Simulation summary

Within r²SCAN, SrAg2 in Imma is found to have a rms displacement at 298 K (Sr, a) of 0.122 Å, a rms displacement at 298 K (Sr, b) of 0.109 Å, a rms displacement at 298 K (Sr, c) of 0.116 Å, a rms displacement at 298 K (Ag, a) of 0.114 Å, a rms displacement at 298 K (Ag, b) of 0.142 Å and a rms displacement at 298 K (Ag, c) of 0.117 Å.
Within r²SCAN, orthorhombic Ni2Ge is found to have a rms displacement at 298 K (Ni, a) of 0.091 Å, a rms displacement at 298 K (Ni, b) of 0.083 Å, a rms displacement at 298 K (Ni, c) of 0.083 Å, a rms displacement at 298 K (Ge, a) of 0.094 Å, a rms displacement at 298 K (Ge, b) of 0.071 Å and a rms displacement at 298 K (Ge, c) of 0.076 Å.
Within r²SCAN, Zr5C4N in R-3m is found to have a rms displacement at 298 K (Zr, c) of 0.049 Å, a rms displacement at 298 K (Zr, perpendicular to c) of 0.050 Å, a rms displacement at 298 K (C, c) of 0.060 Å, a rms displacement at 298 K (C, perpendicular to c) of 0.059 Å, a rms displacement at 298 K (N, c) of 0.062 Å and a rms displacement at 298 K (N, perpendicular to c) of 0.065 Å.
Within r²SCAN, CuAu-ordered Ga0.5Al0.5As is found to have a rms displacement at 298 K (Ga, c) of 0.092 Å, a rms displacement at 298 K (Ga, perpendicular to c) of 0.091 Å, a rms displacement at 298 K (Al, c) of 0.089 Å, a rms displacement at 298 K (Al, perpendicular to c) of 0.091 Å, a rms displacement at 298 K (As, c) of 0.084 Å and a rms displacement at 298 K (As, perpendicular to c) of 0.085 Å.
PrCrTeO6 in P-31c was studied in r²SCAN+U, where its rms displacement at 298 K (O, c) equals 0.086 Å and its rms displacement at 298 K (O, perpendicular to c) equals 0.081 Å.
Within r²SCAN, Cd2PCl2 in P2_1/c is found to have a rms displacement at 298 K (Cl, a) of 0.129 Å, a rms displacement at 298 K (Cl, b) of 0.134 Å and a rms displacement at 298 K (Cl, c) of 0.171 Å.
TlTbSe2 in R-3m was studied in r²SCAN+rVV10, where its rms displacement at 298 K (Tl, c) equals 0.148 Å, its rms displacement at 298 K (Tl, perpendicular to c) equals 0.148 Å, its rms displacement at 298 K (Tb, c) equals 0.104 Å, its rms displacement at 298 K (Tb, perpendicular to c) equals 0.088 Å, its rms displacement at 298 K (Se, c) equals 0.099 Å and its rms displacement at 298 K (Se, perpendicular to c) equals 0.097 Å.
Within r²SCAN+U, Na4UMo4O16 in I4_1/a is found to have a rms displacement at 298 K (Na, c) of 0.118 Å, a rms displacement at 298 K (Na, perpendicular to c) of 0.130 Å, a rms displacement at 298 K (U, c) of 0.085 Å, a rms displacement at 298 K (U, perpendicular to c) of 0.078 Å, a rms displacement at 298 K (Mo, c) of 0.095 Å and a rms displacement at 298 K (Mo, perpendicular to c) of 0.089 Å.
Within r²SCAN+U, Y2W2O7 in C2/m is found to have a rms displacement at 298 K (O, a) of 0.078 Å, a rms displacement at 298 K (O, b) of 0.076 Å and a rms displacement at 298 K (O, c) of 0.076 Å.
MnTi2SbO8 in Cmmm was studied in r²SCAN+U, where its rms displacement at 298 K (Sb, a) equals 0.061 Å, its rms displacement at 298 K (Sb, b) equals 0.055 Å, its rms displacement at 298 K (Sb, c) equals 0.047 Å, its rms displacement at 298 K (O, a) equals 0.081 Å, its rms displacement at 298 K (O, b) equals 0.075 Å and its rms displacement at 298 K (O, c) equals 0.066 Å.
Within r²SCAN, BaHf(BO3)2 in R-3c is found to have a rms displacement at 298 K (O, c) of 0.124 Å and a rms displacement at 298 K (O, perpendicular to c) of 0.102 Å.
Within r²SCAN+U, Fe4O5 in Cmcm is found to have a rms displacement at 298 K (Fe, a) of 0.069 Å, a rms displacement at 298 K (Fe, b) of 0.072 Å, a rms displacement at 298 K (Fe, c) of 0.074 Å, a rms displacement at 298 K (O, a) of 0.076 Å, a rms displacement at 298 K (O, b) of 0.075 Å and a rms displacement at 298 K (O, c) of 0.077 Å.
Sr2Ag2ZrS5 in C2/m was studied in r²SCAN, where its rms displacement at 298 K (Zr, a) equals 0.112 Å, its rms displacement at 298 K (Zr, b) equals 0.115 Å, its rms displacement at 298 K (Zr, c) equals 0.096 Å, its rms displacement at 298 K (S, a) equals 0.115 Å, its rms displacement at 298 K (S, b) equals 0.098 Å and its rms displacement at 298 K (S, c) equals 0.114 Å.
Within r²SCAN, BaY2PtO5 in P4/mbm is found to have a rms displacement at 298 K (O, c) of 0.086 Å and a rms displacement at 298 K (O, perpendicular to c) of 0.094 Å.
Within r²SCAN, Li2O2 in C2/m is found to have a rms displacement at 298 K (Li, a) of 0.107 Å, a rms displacement at 298 K (Li, b) of 0.113 Å, a rms displacement at 298 K (Li, c) of 0.103 Å, a rms displacement at 298 K (O, a) of 0.092 Å, a rms displacement at 298 K (O, b) of 0.108 Å and a rms displacement at 298 K (O, c) of 0.083 Å.
Cs2LiVO4 in Cmc2_1 was studied in r²SCAN, where its rms displacement at 298 K (V, a) equals 0.094 Å, its rms displacement at 298 K (V, b) equals 0.122 Å, its rms displacement at 298 K (V, c) equals 0.109 Å, its rms displacement at 298 K (O, a) equals 0.130 Å, its rms displacement at 298 K (O, b) equals 0.158 Å and its rms displacement at 298 K (O, c) equals 0.137 Å.
Within r²SCAN, Mg2GeSiN4 in Pmn2_1 is found to have a rms displacement at 298 K (Si, a) of 0.055 Å, a rms displacement at 298 K (Si, b) of 0.054 Å, a rms displacement at 298 K (Si, c) of 0.054 Å, a rms displacement at 298 K (N, a) of 0.064 Å, a rms displacement at 298 K (N, b) of 0.061 Å and a rms displacement at 298 K (N, c) of 0.064 Å.
LuBi2O4Cl in P4/mmm was studied in r²SCAN, where its rms displacement at 298 K (Lu, c) equals 0.087 Å, its rms displacement at 298 K (Lu, perpendicular to c) equals 0.071 Å, its rms displacement at 298 K (Bi, c) equals 0.076 Å, its rms displacement at 298 K (Bi, perpendicular to c) equals 0.073 Å, its rms displacement at 298 K (O, c) equals 0.094 Å and its rms displacement at 298 K (O, perpendicular to c) equals 0.079 Å.
LiSrC3O3N3 in C2/c was studied in r²SCAN, where its rms displacement at 298 K (N, a) equals 0.085 Å, its rms displacement at 298 K (N, b) equals 0.082 Å and its rms displacement at 298 K (N, c) equals 0.122 Å.
Within r²SCAN, CaVTeO6 in P-31c is found to have a rms displacement at 298 K (Ca, c) of 0.079 Å, a rms displacement at 298 K (Ca, perpendicular to c) of 0.097 Å, a rms displacement at 298 K (V, c) of 0.090 Å, a rms displacement at 298 K (V, perpendicular to c) of 0.078 Å, a rms displacement at 298 K (Te, c) of 0.086 Å and a rms displacement at 298 K (Te, perpendicular to c) of 0.071 Å.
Zn3GaB6PO12 in R3m was studied in r²SCAN, where its rms displacement at 298 K (P, c) equals 0.067 Å, its rms displacement at 298 K (P, perpendicular to c) equals 0.073 Å, its rms displacement at 298 K (O, c) equals 0.066 Å and its rms displacement at 298 K (O, perpendicular to c) equals 0.066 Å.
InAsS3 in Pnma was studied in r²SCAN+rVV10, where its rms displacement at 298 K (In, a) equals 0.118 Å, its rms displacement at 298 K (In, b) equals 0.095 Å, its rms displacement at 298 K (In, c) equals 0.146 Å, its rms displacement at 298 K (As, a) equals 0.130 Å, its rms displacement at 298 K (As, b) equals 0.107 Å and its rms displacement at 298 K (As, c) equals 0.161 Å.
Within r²SCAN+rVV10, NaDySe2 in R-3m is found to have a rms displacement at 298 K (Na, c) of 0.125 Å, a rms displacement at 298 K (Na, perpendicular to c) of 0.138 Å, a rms displacement at 298 K (Dy, c) of 0.103 Å, a rms displacement at 298 K (Dy, perpendicular to c) of 0.084 Å, a rms displacement at 298 K (Se, c) of 0.095 Å and a rms displacement at 298 K (Se, perpendicular to c) of 0.090 Å.
Within r²SCAN, Hf5Ge4 in Pnma is found to have a rms displacement at 298 K (Hf, a) of 0.068 Å, a rms displacement at 298 K (Hf, b) of 0.065 Å, a rms displacement at 298 K (Hf, c) of 0.065 Å, a rms displacement at 298 K (Ge, a) of 0.071 Å, a rms displacement at 298 K (Ge, b) of 0.069 Å and a rms displacement at 298 K (Ge, c) of 0.069 Å.